Calculated properties

Within DFT-HSE06, SrCd₂Cl₆ (C2/m, monoclinic) (remark: doubtful: the result may have an error that comes from the set-up or the analysis) is found to have an average first-shell bond length around the Cl site of 2.874 Å.